tetragonal As2BaPd2 [I4/mmm], crystal structure from r2SCAN / r²SCAN + spin-orbit coupling + Boltzmann transport with a constant mean free path (remark: the same calculation in r2SCAN missed its lab check; so anisotropic that a polycrystal's value can lie far from the mean) / 1/(e·abs(mean RH)) at 295 K: 5.38 ×10²² cm⁻³ / μH(295 K) per nm of mean free path: 0.572 cm² V⁻¹ s⁻¹
gaseous NiOI, name: iodooxonickel / B2GP-PLYP-D3(BJ)//ωB97X-D3(BJ) (remark: the doublet is spin-contaminated, so the true gap may differ much) / electronic spin-state splitting E_doublet − E_quartet: 0.14 eV
half-reaction [PtCl3(OH)2(H2O)]⁻(aq) + 2 H⁺(aq) + 2 e⁻ → [PtCl3(H2O)]⁻(aq) + 2 H2O / PBE0-D3(BJ)/SMD//B3LYP-D4 with 12 explicit outer waters (remark: the method's mean absolute error on like measurements is 0.19 V; a species may have a lower form) / standard redox potential (vs. SHE): 1.18 V
germanium-doped P6₃mc GaN with 2.08% substitution on the nitrogen sublattice (9.2×10²⁰ dopant atoms/cm³), neutral dopants in a periodic supercell, undoped r2SCAN lattice parameters, without SOC / LAK on r²SCAN geometries (remark: not checked against measurements; the valence band edge is ill-defined) / theoretical mean energy of the majority-spin Ge p level in the gap (above the valence band edge): 0.68 eV / theoretical bottom of the majority-spin Ge p level in the gap (above the valence band edge): 0.57 eV / theoretical top of the majority-spin Ge p level in the gap (above the valence band edge): 0.74 eV / majority-spin Ge p gap-state occupancy: 100 % / share on Ge of the majority-spin Ge p level in the gap: 29 %
the gas-phase dissociative electron attachment e⁻ + Mg(NH2)(OtBu) → Mg(NH2) + OtBu⁻ / PBE0-D3(BJ)//ωB97X-D3(BJ) (remark: not checked against measurements) / thermochemical threshold at 0 K: 2.26 eV
β-Si3N4(0001) with 6.0 NH2 and 6.0 NH per nm², Ru atom (in C8H10O2Ru; bonded to 6 C, and to N of the surface) of the adsorbed product of the step Ru(dmbd)(CO)3 → Ru(dmbd)(CO)2* + CO (dmbd = 2,3-dimethylbutadiene), coverage 0.67 per nm² / r²SCAN ΔSCF on r²SCAN+rVV10 geometries (remark: its lab check passed, but had no case like this; its calibration, in a metal, may not carry over; the product may have lower forms; less sure for a transition metal in a compound) / Ru 3d5/2 BE (vs. E_vac of the adsorbate-free surface, one-point calibration to experiment): 285.00 eV
Nb–NH2 bond cleavage in gas-phase Nb(NH2) / B2GP-PLYP-D3(BJ)//ωB97X-D3(BJ) (remark: not checked against measurements) / bond strength (BDE, 0 K): 3.91 eV
amorphous SiO2 with 4.1 OH per nm², band of the antisymmetric C-H stretch of CH2 bonded to C and N (mixed with the symmetric C-H stretch of CH3 bonded to C; 2 modes per cell) at the reacting site after the step O-H* + O-Hf(NEtMe)3* → (O)2Hf(NEtMe)2* + HNEtMe (earlier: Hf(NEtMe)4 binds at O-H and loses NEtMe as HNEtMe), 1.5 nm² cell / DFT-PBEsol (remark: not checked against measurements; one small patch, and a learned potential made the glass; the product may have lower forms; rough, from few k-points) / infrared intensity per cell, sum of the two in-plane polarizations: 16 km/mol
cluster of 3 Mo atoms on a WS2 monolayer, lowest total energy among the structures sampled, no cluster-surface reaction / rev-vdW-DF2 (remark: the same calculation in r2SCAN+rVV10 missed its lab check) / energy gain per atom on clustering of isolated adatoms (positive if clustering is favorable): 2.25 eV / energy required to detach a single atom from the cluster onto the bare surface as an isolated adatom: 3.07 eV / E_form per atom (vs. bulk metal): 3.50 eV / binding energy per atom relative to free atoms (positive = bound): 3.26 eV
clean TiN (100) facet, reaction Ru(dmbd)(CO)3 → Ru(dmbd)(CO)2* + CO* (Ru(dmbd)(CO)3 = tricarbonyl(2,3-dimethylbutadiene)ruthenium) at a full inhibitor layer of butanal (bound by butanal → C4H7O* + ½ H2; 5.6 per nm²), less one molecule per cell,, surface cell area 1.78 nm², p = 10 Pa / transition-state theory on optB88-vdW//r²SCAN+rVV10 (remark: not checked against measurements; a higher saddle may lie on the way; a spectator ligand has slipped on or left its metal; from a constrained structure, not a true saddle; its electronic state is in doubt; with estimated vibrations) / Arrhenius parameter Ea for the rate constant from the adsorbed state at 250 °C: 2.13 eV / log10 of the surface reaction rate constant relative to the adsorbed state, k in s⁻¹, T = 250 °C: -8.7 / log10 of the forward rate per site in s⁻¹ at 250 °C, ignoring the reverse reaction: -16.4
gaseous GeH2(iBu)⁻, singlet, anion of: dihydrido(isobutyl)germanium / ωB97X-D3(BJ) / zero point energy (ZPE): 3.661 eV
trisilylamine adsorbed on Si0.5Ge0.5(100)-(2×1), with one Cl on each dimer atom, coverage 0.82 per nm², reacted: split into Si3NH8Cl (with Cl from the surface, unbound) and H (on Ge), 1 Si-H bond opened / HSE06-D3//r²SCAN+rVV10 (remark: not checked against measurements; one random arrangement of the alloy; other products may be lower) / reactive adsorption energy from the gas (negative if exothermic): -0.89 eV
gaseous Cr(dmap)3, dmap: 1-dimethylamino-2-propoxo / r²SCAN-D4//PBE0-D3(BJ) / broken-symmetry doublet–quartet energy difference, E(BS doublet) − E(quartet): 81.6 kJ/mol
BaTiO3 perovskite with 1 Ba on Ti sites and 1 oxygen vacancy per 8 f.u., stress-free monoclinic Cm phase, most stable ordering found, pseudocubic frame with a ≤ b ≤ c / DFT-PBEsol (remark: not checked against measurements; an anion lies between two sites, so this means little; includes local shifts around the defects) / site-averaged Ti polar displacement δa: 0.025 Å / mean polar off-centring of titanium along the b axis: 0.063 Å / average polar displacement of Ti along c: 0.309 Å
amorphous InGaZnO4 of low density (5.24 g/cm³), O atom (bonded to 1 In, 1 Ga and 1 Zn; 3.28 Å from the defect) at an O vacancy holding one H (charge -1; as H on metal; the missing O was bonded to 1 In and 2 Zn; nearest metals Zn at 1.9 Å, In at 2.4 Å, Zn at 2.8 Å, Ga at 3.2 Å and Ga at 3.4 Å) / DFT (r2SCAN) (remark: not checked against measurements; a learned potential made the glass; metals trap two of the electrons, and in HSE06 such forms are almost never as stable as charge +1; without the cell's charged background, about 0.2 eV higher per unit of positive charge; with the core hole its sign may differ) / initial-state chemical shift of the O 1s binding energy from its mean in the defect-free film: 0.11 eV / initial-state ΔBE(O 1s) vs. the same atom without the defect: 0.23 eV
a free-standing (101) film of 4 cation layers cut from anatase (I41/amd) TiO2, 2×1 cell, with 1 H2O taken up on each face per 39 Å² cell / r²SCAN on r²SCAN+rVV10 geometries (remark: not checked against measurements; these methods wrongly put other TiO2 phases below rutile) / ΔE vs. bulk rutile (P42/mnm) + free H2O at 0 K: 45.4 meV per cation / energy of the parent bulk crystal relative to bulk rutile (P42/mnm): -42.5 meV per cation
the reaction CHCC* → CCC* + H* on Si-terminated ZrSi2(021) (axes c < a < b) / rev-vdW-DF2 (remark: not checked against measurements) / reaction energy E_rxn, non-interacting separate adsorbates: 0.41 eV
decomposition of surface-bound SiH2 to surface-bound SiH and hydrogen adatom on Ir(111) / rev-vdW-DF2 (remark: this method missed its lab check; no saddle was found on the path) / Ea along the proposed path (from the adsorbed reactant): 0.00 eV
hydroxylated α-Al2O3(0001) surface with 15.3 bridging OH groups per nm², band of the rock of CH3 bonded to O (2 modes per cell) at the reacting site after the step O-H* + Hf(MeCp)2Me(OMe) → O-Hf(MeCp)2(OMe)* + CH4, 1.4 nm² supercell / rev-vdW-DF2 (remark: such values missed their lab check in r2SCAN+rVV10; the product may have lower forms) / mean harmonic wavenumber weighted by IR intensity: 1154 cm⁻¹
clean W(110), dicarbonyl(methylcyclopentadienyl)(nitrosyl)molybdenum adsorbed, surface cell area 1.13 nm², p = 10 Pa / transition-state theory on rev-vdW-DF2//r²SCAN+rVV10 (remark: this method missed its lab check on desorption; the adsorbed molecule has a nearly broken bond) / log₁₀ of the equilibrium fractional surface coverage of the undissociated molecule at 250 °C, reactions excluded: 0.0
gas-phase dissociation Et2O⁺ → CH3CH2OCH2 + CH3⁺, parent molecule: diethyl ether / ωB97M-V//ωB97X-D3(BJ) (remark: not checked against measurements) / ΔE_diss(0 K): 4.06 eV
the reaction Al(C2H5)3* → Al(C2H5)2* + C2H5* on Al-terminated θ-CuAl2(001) precovered with 1.1 acac per nm², 1.83 nm² cell, acac: acetylacetonate / r²SCAN+rVV10//rev-vdW-DF2 (remark: the same calculation in rev-vdW-DF2 missed its lab check on clean surfaces' barriers; the surface itself rearranges; it may split as it lands) / activation barrier relative to the adsorbed reactant: 0.36 eV
hafnon (hafnium silicate), H(i), charge +1, C1 symmetry, atom: the defect's H, with 1 O and 1 Hf as neighbours / DFT (r2SCAN) / largest eigenvalue of the on-site force-constant matrix (all other atoms held fixed): 35.5 eV/Å² / middle eigenvalue of the on-site force-constant matrix with all other atoms held fixed: 5.43 eV/Å² / lowest eigenvalue of the single-atom Hessian (all other atoms frozen): 2.30 eV/Å² / decrease in harmonic zero-point energy on replacing hydrogen with deuterium: 90 meV
β-MgPd3 [Pm-3m], averaged over orientations, single crystal with fully diffuse surfaces / RPBE + a Boltzmann size-effect model (remark: not checked against measurements; its bulk resistivity comes from a calculation that missed its lab check) / 295 K resistivity of a 5 nm-thick film: 19.2 uOhm cm / 295 K resistivity of a 10 nm-thick film: 14.6 uOhm cm / 295 K resistivity of a 20 nm-thick film: 12.0 uOhm cm / 295 K resistivity of a 50 nm-thick film: 10.4 uOhm cm